Computed values

hexagonal AlTi2C (P6_3/mmc, No. 194), vacancy-mediated migration of Co, Al-site substitutional–vacancy pair, vacancy also on the Al site by PBEsol on r²SCAN geometries (remark: the same calculation in r2SCAN missed its lab check; a lower path may be missing) -> E_a for diffusion at constant c_v 0.58 eV
a 5-atom Ni cluster on bare AlN(10-10), unreacted with the surface by rev-vdW-DF2 (remark: the same calculation in r2SCAN+rVV10 missed its lab check) -> energy of the heaped or upright form less the flat-lying form 0.24 eV
the reaction Ru(tmm)* → Ru* + tmm* on Al-terminated RuAl(100), tmm: trimethylenemethane by harmonic transition-state theory on RPBE//rev-vdW-DF2 -> decadic logarithm of the forward rate coefficient in s⁻¹ at 200 °C -5.5, decadic logarithm of the forward rate coefficient in s⁻¹ at 300 °C -2.5, decadic logarithm of the forward rate coefficient in s⁻¹ at 400 °C -0.4, log10 of the backward rate constant in site⁻¹ s⁻¹ at 300 °C and unit coverages -1.9
a free-standing (110) film of 8 cation layers cut from polar orthorhombic (Pca21) HfO2, polar axis c, with 1 × (O added as a peroxide) on each face per 36 Å² cell by r²SCAN+rVV10 (remark: not checked against measurements) -> bond length averaged over cation layer 7 counting inward from the surface with the higher vacuum level E_vac 2.137 Å, bond length averaged over cation layer 8 counting inward from the surface with the higher vacuum level E_vac 2.084 Å
Ge–H bond cleavage in the germanium cluster model GeH(GeH3)2-H by OH⁻ in aqueous solution, no further explicit waters, etchant at 1 mol/L, direct path with no adduct by DLPNO-CCSD(T)/CBS//B3LYP-D4 plus ωB97M-V/SMD solvation (remark: this method missed its lab check; rough, as its top isn't a saddle; with so few waters the separated reactants lie too high, so the etchant seems too reactive; ωB97M-V's barriers for Ge and SiGe are far above those from measured etch rates) -> free energy of activation ΔG_act (25 °C, max. rise from reactants or any prior minimum) 89.6 kJ mol⁻¹, log₁₀(k_TST/s⁻¹) per bond (25 °C, [etchant] = 1 M) -2.9
interstitially F-doped (011) twin boundary of C54-TiSi2, 0.88 solute atoms per nm², with a the shortest axis and c the longest by DFT (r2SCAN) (remark: not checked against measurements) -> segregation energy at the most favorable site relative to the corresponding bulk TiSi2 site, negative if segregating -1.11 eV
Al(CH3)3 adsorbed on the Mo(110) surface by r²SCAN+rVV10//rev-vdW-DF2 (remark: the same calculation in rev-vdW-DF2 missed its lab check on binding energies; some starts fell apart, so it may be short-lived) -> ΔG of adsorption at 200 °C and a pressure of 10 Pa, harmonic adsorbate model -0.73 eV, ΔG of adsorption at 300 °C and a pressure of 10 Pa, harmonic adsorbate model -0.42 eV, ΔG of adsorption at 400 °C and a pressure of 10 Pa, harmonic adsorbate model -0.12 eV
clean α-Al2O3(0001) surface, ordered monolayer of the thiol C2H6S (R-SH → RS* + H*, R = ethyl, H* on a surface anion), 1-molecule cell, 2.56 molecules/nm² by BEEF-vdW on rev-vdW-DF2 geometries (remark: this kind of calculation missed its lab check; such changes were mostly too negative) -> coating-induced vacuum level shift without band bending 1.34 eV
AsGaIn≡As• defect near the interface of Al2O3 on As-ended In0.5Ga0.5As(001), 1.3 Å into the In0.5Ga0.5As from interface 1, the upper As-terminated (001) face of In0.5Ga0.5As against Al2O3, total charge 0, reaction: As-H + H2O → As-OH + H2 by RPBE + transition-state theory with a kT/h prefactor (remark: one path at one site in one model; an end point may not be fully relaxed; more than one step, with one saddle converged; the path dips below its end; not checked against measurements) -> log10 of the ZPE-corrected reverse rate constant in s⁻¹ at 125 °C -2.8, log10 of the ZPE-corrected reverse rate constant in s⁻¹ at 400 °C 3.8
gaseous Ti(SiMe3)Cl3, name: trichloro(trimethylsilyl)titanium by PBE0-D3(BJ)//ωB97X-D3(BJ) (remark: not checked against measurements) -> vertical ionization energy 8.47 eV, IP_ad (cation rearranges during geometry optimization) 6.80 eV, vertical electron affinity EA_v 1.70 eV, adiabatic electron affinity 2.30 eV, vertical photodetachment energy of the anion 2.70 eV
reaction of adsorbed Ta(CH3CH(CH2)CH3)Br4 with adsorbed H to give adsorbed TaBr4 and CH3CH(CH3)CH3 on Al-terminated Al3Ta(110) by r²SCAN+rVV10//rev-vdW-DF2 (remark: the same calculation in rev-vdW-DF2 missed its lab check) -> E_act vs. separately adsorbed reactants 0.70 eV
low-density amorphous InGaZnO4 (5.24 g/cm³), O atom (bonded to 3 In and 2 Zn; to 3 In and 1 Zn without the defect; 3.98 Å from the defect) at an O vacancy (charge +2; the missing O was bonded to 2 In and 1 Zn; nearest metals In at 2.0 Å, In at 2.1 Å, Zn at 2.3 Å, Ga at 3.1 Å and Zn at 3.2 Å) by DFT (r2SCAN) (remark: such values missed their lab check; a learned potential made the glass; includes a lasting rearrangement of the glass) -> ¹⁷O quadrupolar coupling constant C_Q -0.60 MHz, asymmetry η_Q of the quadrupole coupling tensor 0.48
c-silicon, O–H defect pair (O_i–H_i), total magnetization (μB): 0 for q = +1, 1 for q = 0 by DD-r²SCAN (remark: one charge is never the lowest (negative U); such values missed their lab check) -> emission FWHM at 0 K for electron capture in charge state +1 0.08 eV, luminescence band width at 0 K for capture of a hole by the defect with charge 0 0.13 eV
a-In–Ga–Zn–O with cation ratio In:Ga:Zn = 2:1:3, O atom (bonded to 1 In, 1 Ga and 1 Zn; 3.57 Å from the defect) at an O vacancy (charge +2; the missing O was bonded to 2 In and 2 Zn; nearest metals Zn at 2.5 Å, Zn at 2.5 Å, In at 2.5 Å, In at 3.0 Å and Zn at 3.1 Å) by HSE06 on r²SCAN geometries (remark: such values missed their lab check; a learned potential made the glass) -> ¹⁷O quadrupolar coupling constant C_Q 4.99 MHz
aqueous half-reaction [Cu(C2H6O7P2)(H2O)3] + e⁻ ⇌ [Cu(C2H6O7P2)(H2O)2]⁻ + H2O, ligand, in any protonation state: 1-hydroxyethane-1,1-diphosphonate by ωB97M-V/SMD//B3LYP-D4 with 12 explicit outer waters (remark: the method's mean absolute error on like measurements is 0.19 V) -> standard half-cell reduction potential versus SHE 0.14 V
Ge(SiH3)(OH)2-SiH3 + H2O2 reaction in water (Ge–Si bond oxidation, cluster model of SiGe), 2 additional explicit water molecules, 1 M etchant, stepwise oxidation by ωB97M-V/C-PCM//B3LYP-D4 (remark: this method missed its lab check; ωB97M-V's barriers for Ge and SiGe are far above those from measured etch rates) -> free energy of activation ΔG_act (25 °C, max. rise from reactants or any prior minimum) 86.2 kJ mol⁻¹, log₁₀(k_TST/s⁻¹) per bond (25 °C, [etchant] = 1 M) -2.3
CO2 adsorbed on Ru(10-15) precovered with 8.9 O per nm², 1.35 nm² cell by rev-vdW-DF2 (remark: this method missed its lab check on clean surfaces; the search may have missed a lower arrangement of the layer) -> adsorbate binding energy (negative = attractive) -0.34 eV
NH2/NH-terminated β-Si3N4(0001) (6.0 NH2 nm⁻², 6.0 NH nm⁻²), band of the rock of CH3 bonded to Si (the highest in wavenumber of 3 such; 2 modes per cell) at the reacting site after the step N-H* + SiMe2(NMe2)2 → N-SiMe2(NMe2)* + HNMe2, lateral cell size 1.5 nm² by r²SCAN+rVV10 (remark: such values missed their lab check in r2SCAN+rVV10; the product may have lower forms) -> intensity-weighted centroid of the harmonic frequencies 846 cm^-1, harmonic frequency with H replaced by D 738 cm^-1
isolated system of one neutral argon atom and one neutral technetium atom, energy: CM frame, scattering: classical, potential: repulsive part, state: lowest found by scalar-relativistic Hartree-Fock (remark: not checked against measurements) -> transport cross section at 100 eV 4.12 Å², transport cross section at 300 eV 2.45 Å², transport cross section at 1000 eV 1.27 Å², transport cross section at 3000 eV 0.614 Å²
C adatom on free-standing monolayer 2H-MoTe2 by dielectric-dependent range-separated hybrid r²SCAN (remark: the defect holds the carrier little better than the perfect sheet does; the same atoms are lower as another defect; such values missed their lab check) -> charge-state transition level (0/−2) referenced to the VBM 2.03 eV, charge-state transition level (0/−2) under the CBM -0.12 eV, defect level ε(0/-2) with respect to the vacuum level -3.37 eV
ferroelectric Pca2_1 Hf0.5Zr0.5O2(001) film sandwiched between Mo(110) electrodes under short-circuit conditions, single-domain ordered alloy film of 8 cation planes, atomically sharp contacts to bcc molybdenum strained to match it, P with respect to cubic fluorite, 1/2 additional hydrogen per outermost cation at the upper contact, polarized toward that contact by LDA on r²SCAN+rVV10 geometries (remark: the same calculation in HSE06 missed its lab check) -> conduction-band offset from the electrode Fermi level (P away from the interface) 1.40 eV, electron SBH at the interface on the head side of the polarization vector 1.51 eV, hole Schottky barrier height with polarization pointing away from the interface 2.59 eV, Schottky barrier for holes Φ_Bp (P toward the contact) 2.49 eV
isolated system of one neutral carbon atom and one neutral aluminum atom, energy: CM frame, scattering: classical, potential: repulsive part, state: lowest found by scalar-relativistic MP2 (remark: not checked against measurements) -> transport cross section at 100 eV 1.75 Å², transport cross section at 300 eV 0.865 Å², transport cross section at 1000 eV 0.358 Å², transport cross section at 3000 eV 0.126 Å²
a-In–Ga–Zn–O with cation ratio In:Ga:Zn = 1:3:6, O atom (bonded to 1 In and 2 Zn; to 2 In and 2 Zn without the defect; 3.92 Å from the defect) at interstitial H (charge -1; as a hydroxyl; nearest metals Zn at 2.4 Å, Zn at 2.7 Å, In at 2.7 Å, In at 2.7 Å and In at 2.8 Å) by DFT (r2SCAN) (remark: not checked against measurements; a learned potential made the glass; metals trap two of the electrons, and in HSE06 such forms are almost never as stable as charge +1; includes a lasting rearrangement of the glass; without the cell's charged background, about 0.2 eV higher per unit of positive charge; with the core hole its sign may differ) -> O 1s BE shift (initial state only) vs. mean O BE of the defect-free film -0.68 eV, initial-state contribution to the O 1s binding energy shift, referenced to the same atom with no defect present -0.98 eV
ion-pair production in the gas phase (e + SFCl → SF⁺ + Cl⁻ + e) by PBE0-D3(BJ)//ωB97X-D3(BJ) (remark: not checked against measurements) -> E_th (thermochemical, 0 K) 9.41 eV
hydroxylated (111) surface of bixbyite In2O3 with a bridging OH density of 3.4 nm⁻², band of the umbrella of CH3 bonded to Si (3 modes per cell) at the reacting site after the step O-H* + SiMe3(NMe2) → O-SiMe3* + HNMe2, lateral cell size 1.8 nm² by rev-vdW-DF2 (remark: not checked against measurements; the product may have lower forms) -> absolute IR intensity A per cell (E-field perpendicular to the surface) 15 km/mol
tetragonal diplatinum silicide (I4/mmm, No. 139), native Si interstitial (Si_i) by PBEsol + defect scattering theory (remark: not checked against measurements) -> Δρ_0,avg/c in the dilute limit 6.12 μΩ cm per at.%
a stack of MoSe2, MoSe2 and WSe2 (bottom to top) in AbA BaB AcA stacking, sites lettered from the bottom, anions in capitals, strained to a common lattice by HSE06-D3(BJ) on r²SCAN+rVV10 geometries (remark: not checked against measurements) -> potential step (top vacuum minus bottom vacuum) -17.4 mV, vertical electric polarisation P_2D (upwards taken as positive) -0.154 pC/m
CH3C(O)NCH2 adsorbed on Rh(111) by detailed balance with unit sticking on optB88-vdW//rev-vdW-DF2 (remark: the same calculation in rev-vdW-DF2 missed its lab check on binding energies) -> log10 k_des (s⁻¹) at 200 °C -6.0, log10 k_des (s⁻¹) at 300 °C -1.7, log10 k_des (s⁻¹) at 400 °C 1.4
tetragonal CuYP2 (P4/nmm, No. 129), r²SCAN geometry by PBEsol + Boltzmann transport with a constant relaxation time (remark: the same calculation in r2SCAN missed its lab check on Hall coefficients for a constant mean free path; the mean Hall coefficient's sign depends on the scattering that is assumed; so anisotropic that a polycrystal's value can lie far from the mean) -> ordinary Hall coefficient R_0 at 295 K in a weak field parallel to a (negative for electron-like carriers) -4.92 ×10⁻¹⁰ m³/C, ordinary Hall resistivity per unit field ρ_H/B at 295 K for weak B along c (negative for electron-like conduction) 0.413 ×10⁻¹⁰ m³/C, low-field ordinary Hall constant at 295 K, averaged over field directions (positive if hole-like) -3.15 ×10⁻¹⁰ m³/C
clean TiC(100) surface, surface C atom (bonded to 6 Ti; 2.2 Å below the surface's top heavy atom; one of 13 alike) by RPBE ΔSCF on r²SCAN+rVV10 geometries (remark: its lab check passed, but had no case like this) -> C 1s BE (vs. E_F, one-point calibration to experiment) 281.81 eV, C 1s core-level shift with respect to the substrate line -0.01 eV
hexagonal Nb5N6 (P6_3/mcm, No. 193) by RPBE//rev-vdW-DF2 (remark: not checked against measurements) -> enthalpy of formation at 298 K from solid Nb and N2 gas at 1 bar (harmonic approximation) -0.919 eV atom⁻¹
clean copper (111) surface, tricarbonyl(trimethylenemethane)ruthenium adsorbed on a full inhibitor layer of butylamine (bound by BuNH2 → C4H10N* + ½ H2; 6.1 per nm²), 1.48 nm² supercell, gas pressure 10 Pa by transition-state theory on r²SCAN+rVV10 (remark: not checked against measurements; with estimated vibrations) -> log10 of the equilibrium site occupancy (fraction of sites) by the intact molecule at 250 °C, neglecting reactions -11.4